DFT results

formula	space group	theory	Re(ε) at 633 nm	imaginary part of the dielectric function at 633 nm
hexagonal NdPtSb	P6_3mc	r2SCAN	4.2	19
orthorhombic Sc3AgC	Imma	r2SCAN	11	15
tetragonal WMnRh6	P4/mmm	r2SCAN	-0.83	50
orthorhombic Y2ZnIn3	Pmm2	r2SCAN	4.8	24
monoclinic Mg6Zn5In	P2/m	r2SCAN	-22	10
Au5ZnSb	P4/mmm	r2SCAN	-16	12
tetragonal ordered LiAgAuIn0.5Al0.5	P-4m2	r2SCAN	-13	6.1
monoclinic La4BiSb2P	P2/m	r2SCAN+rVV10	7.9	8.4